| Formula | Symmetry | Case | Functional | Remark | Result | experimental value |
|---|---|---|---|---|---|---|
| GeSi<sub>2</sub>O<sub>6</sub> | C2, monoclinic | ε<sub>biax</sub> = +1% in the (001) plane | PBE | - | E(ε) − E(0) 0.447 meV per atom; half-trace of the in-plane stress tensor (compression negative) 0.750 GPa | - |
| ZrO<sub>2</sub> | P4<sub>2</sub>/nmc, tetragonal | - | PBEsol | doubtful: two programs disagree under PBEsol | static dielectric constant 52 | static permittivity = 26 (tetragonal, ceramic, 298 K, at 100 kHz) |
| ordered Ta<sub>0.5</sub>Nb<sub>0.5</sub>W<sub>2</sub> | F-43m, cubic | - | r2SCAN | - | density of states within about 0.2 eV of the Fermi energy 0.883 states/eV per atom | - |
| Ag<sub>2</sub>CuIn | P3m1, trigonal | - | PBEsol | - | E<sub>form</sub> 0.1 eV/atom | - |
| ordered NiGe<sub>0.5</sub>Si<sub>0.5</sub> | Pmm2, orthorhombic | - | r2SCAN | - | density of states within about 0.2 eV of the Fermi energy 0.287 states/eV per atom; mean carrier speed at the Fermi energy 6.167 10⁵ m/s | - |
| Au<sub>4</sub>PO<sub>4</sub>I | C2/m, monoclinic | - | PBEsol | - | theoretical density 9.972 g/cm³; lattice parameter along the a axis 12.27 Å; lattice constant c 8.507 Å; cell angle beta (conventional cell) 115.5 deg; average distance from the I site to its 4 nearest neighbors 2.787 Å | - |
| pyrite-type PdS<sub>2</sub> | - | - | optB88-vdW | - | density of states within about 0.4 eV of the Fermi energy 0.580 states/eV per atom | - |
| Sr<sub>2</sub>BiNbO<sub>6</sub> | Pmm2, orthorhombic | at the lattice parameters of Ba<sub>2</sub>BiNbO<sub>6</sub> | PBE | doubtful | m<sub>h</sub>* (harmonic average over directions) 0.966 mₑ | - |
| ZnS | P6<sub>3</sub>/mmc, hexagonal | - | HSE06 | - | theoretical smallest direct gap 2.930 eV | ZnS (sphalerite, F-43m): band gap = 3.8 eV (p-type) |
| 15R-SiC | - | ε<sub>biax</sub> = +1% in the (0001) plane | BLYP+D3(BJ) | - | theoretical smallest direct gap 3.529 eV | unstrained SiC (3C, F-43m): smallest direct gap = 6.0 eV (298 K) |
| NbC<sub>2</sub> | P6/mmm, hexagonal | - | revPBE | - | volume 9 Å^3/atom | - |
| MgGeO<sub>3</sub> | R32, rhombohedral | ε<sub>biax</sub> = -2.4% in the (0001) plane | PBEsol | - | lattice parameter along the a axis 4.892 Å; lattice constant c 13.56 Å; theoretical density 5.140 g/cm³; avg. NN distance r<sub>NN</sub> 1.915 Å; minimum first-shell distance around Mg 1.948 Å; maximum first-shell bond length around magnesium 2.135 Å | unstrained MgGeO3 (ilmenite, R-3): density = 4.97 g/cm³ |